Simulation summary

Task: estimate the r2SCAN on r2SCAN+rVV10 geometries result for one HCl molecule in fluorine-doped silicate glass (SiOF) with 7 at% F (Si₃₆F₈O₆₈ supercell) (at the minimum-energy site of one simulation cell, centre 3.09 Å from the closest atom of the guest-free glass, closest contact H···O = 2.14 Å) (remark: not checked against measurements; the glass is a bond-switching model).
Answer: solution energy (relative to the free gas, negative if bound) -0.17 eV

Task: estimate the harmonic transition-state theory on rev-vdW-DF2 result for the reaction CHCHCHO* + O* → CHCHCO* + OH* on Cu(111) (remark: this method missed its lab check on barriers).
Answer: log10 of the forward rate coefficient in s⁻¹ per surface site at 200 °C, for unit coverages of the reactants 1.8, log10 of the forward rate coefficient in s⁻¹ per surface site at 300 °C, for unit coverages of the reactants 3.8, log10 of the forward rate coefficient in s⁻¹ per surface site at 400 °C, for unit coverages of the reactants 5.1 and log10 of the site-normalized backward rate constant in s⁻¹ at unit coverages, 300 °C 2.1

Task: estimate the r2SCAN result for Cl on O's site in amorphous In-Ga-Zn oxide (In:Ga:Zn = 1:3:6) (mean over sites, Fermi level at the conduction band minimum, against ½Cl2 and ½O2) (remark: a learned potential made the glass; not checked against measurements; some of its traps are shallow in r2SCAN, and may ionise in a larger cell).
Answer: ΔEf (charge -1) 2.58 eV

Task: estimate the ωB97M-V without VV10//ωB97X-D3(BJ) result for gaseous FeCpCl (name: chloro(cyclopentadienyl)iron) (remark: not checked against measurements).
Answer: average static electronic dipole polarizability 13.5 Å3

Q: What does HSE06 ΔSCF on r2SCAN+rVV10 geometries give for a surface Ge atom (bonded to O and 3 Ge; 1.7 Å below the surface's top heavy atom; one of 4 alike) of OH/H-terminated Ge(100)-(2×1) (one of each per dimer, all OH on the same side of the dimer row) (remark: a 3p hole stands in for the 3d one)?
A: The vacuum-referenced Ge 3d5/2 core-level binding energy calibrated against one experimental peak is 34.47 eV and the Ge 3d5/2 relative binding energy (substrate line set to zero) is 0.52 eV.

Task: estimate the r2SCAN+rVV10 result for one Zr atom on free-standing monolayer 1T-HfS2 with two S vacancies, one in each face and as close as they can be (remark: not checked against measurements; a trap on the path costs more to leave).
Answer: out-of-plane migration barrier through the layer from the landing site 2.02 eV

Q: What does LDA give for anatase-type TiO₂ with Ti-site co-doping by 1 Be and 2 Ta per 16 formula units (lowest-energy configuration found, zero stress, space group P1, axes of the ideal anatase cell with a ≤ b) (remark: the same calculation in PBEsol on the r2SCAN+rVV10 structure missed its lab check)?
A: The optical dielectric constant ε_opt (E ∥ a) is 6.42, the high-frequency dielectric constant along b is 6.48 and the ε∞ along c is 5.91.

Q: What does r2SCAN+rVV10 give for substitutional O on the S site in a freestanding pentagonal PdS₂ monolayer (remark: such values missed their lab check)?
A: The E(0/+1) - E_VBM is -0.39 eV, the E_CBM - E(0/+1) is 1.83 eV, the Fermi-level position of the +1/0 charge-state transition, with the vacuum level as zero is -6.14 eV, the E(-1/0) - E_VBM is 1.78 eV, the E_CBM - E(-1/0) is -0.34 eV and the Fermi-level position of the 0/-1 charge-state transition, with the vacuum level as zero is -3.98 eV.

Q: What does HSE06-D3(BJ) give for the band of the antisymmetric N-H stretch of weakly hydrogen-bonded NH2 bonded to Si (7 modes per cell) at the reacting site before the step N-H* + HfCl4 → N-HfCl3* + HCl on NH₂-terminated α-cristobalite SiO₂(101) (4.9 NH₂/nm²) (simulation cell of 1.6 nm²) (remark: not checked against measurements; one of several forms of this termination)?
A: The IR intensity per cell with the field normal to the surface is 43 km/mol.

Q: What does r2SCAN+rVV10 give for the reaction HfCl4 → HfCl3* + Cl* at a full inhibitor layer of bis(dimethylamino)dimethylsilane (bound by SiMe2(NMe2)2 → SiC6H17N2* + ½ H2; 2.0 per nm²) on clean Mo(110) (supercell area of 1.54 nm²) (remark: the inhibitors move aside, over an unknown barrier)?
A: The qB(reacting Mo, TS) from Bader charge analysis is 0.03 e, the qB(reacting Hf, TS) from Bader charge analysis is 1.80 e and the qB(reacting Cl, TS) from Bader charge analysis is -0.70 e.

Q: What does PBE0-D3(BJ) give for gaseous PMe2(NCO)?
A: The central-atom-to-ligand P-C distance is 1.830 Å, the central-atom-to-ligand P-N distance is 1.717 Å, the intrinsic atomic orbital charge on the central P is 0.76 e and the QTAIM atomic charge q(P) at the central atom is 1.78 e.

Task: estimate the HSE06 result for interstitial O near the interface of amorphous SiO2 on amorphous InGaZnO4 (6.2 Å into the amorphous InGaZnO4 from interface 2, bonded to 1 In + 1 O + 1 Zn at charge +2, bonded to 2 Ga + 1 In + 1 Zn at charge -2) (remark: one site in one model; a metastable level; includes a wider rearrangement of the stack; not converged with the cell's size; its depth differs with its charge; this method missed its lab check; includes rebonding).
Answer: unrelaxed trap level (-1 → -2, initial-state geometry) above the valence band top of amorphous InGaZnO₄ 3.32 eV, E_relax after vertical transition (-1 → -2) 1.88 eV, unrelaxed trap level (-2 → -1, initial-state geometry) above the valence band top of amorphous InGaZnO₄ 0.29 eV, E_relax after vertical transition (-2 → -1) 1.16 eV and total mass-weighted displacement, -1/-2 17.0 amu^½ Å

Task: estimate the r2SCAN+rVV10 result for an isolated slab with 6 metal-atom layers built from bulk antipolar Pbca ZrO₂ in the (100) orientation (indexed with a = 10.1 Å, b = 5.3 Å, c = 5.1 Å, 2 × (O → 2 F) per 27 Å² surface cell on each side) (remark: not checked against measurements).
Answer: tensile surface stress along the 5.08 Å in-plane lattice vector (compression negative) 1.22 N/m, diagonal component of the surface stress tensor perpendicular to the 5.08 Å lattice vector (tension taken as positive) 2.06 N/m and abs. shear surface stress (along the 5.08 Å cell axis) 0.00 N/m

Q: What does LAK on r2SCAN geometries give for an O atom (neighbours Zn at 1.89 Å (which has 3 O), In at 2.04 Å (6 O), In at 2.13 Å (5 O); 3.41 Å from the defect) at an O vacancy holding one H (charge 0; as H on metal; the missing O was bonded to 1 In, 1 Ga and 1 Zn; nearest metals In at 1.9 Å, Zn at 2.0 Å, Ga at 2.3 Å, In at 2.8 Å and In at 3.5 Å) in amorphous InGaZnO₄ (a-InGaZnO₄) (remark: a learned potential made the glass; it may ionize in a larger cell; this form is never the stable one in HSE06)?
A: The Ns↑ − Ns↓ in the atom's PAW sphere is 0.007 electrons and the np↑ − np↓ within the atomic PAW sphere is 0.044 electrons.

Q: What does r2SCAN give for Zn interstitial in a-Si₃N₄ (charge state 0, averaged over the lowest-energy site in each cell) (remark: this method missed its lab check; a learned potential made the glass; the guest binds to a flaw of the glass in some cells)?
A: The nearest-neighbor distance of Zn is 1.95 Å.

Q: What does r2SCAN give for an O atom (bonded to 4 In; 3.14 Å from the defect) at interstitial H (charge -1; as a hydroxyl; nearest metals Zn at 2.7 Å, In at 2.7 Å, In at 2.8 Å, Zn at 2.8 Å and In at 3.0 Å) in indium zinc oxide (amorphous, 1 In per 1 Zn) (remark: such values missed their lab check; a learned potential made the glass; it may ionize in a larger cell; metals trap two of the electrons, and in HSE06 such forms are almost never as stable as charge +1; includes a lasting rearrangement of the glass)?
A: The ¹⁷O quadrupolar coupling constant C_Q is -0.95 MHz and the η (EFG) is 0.46.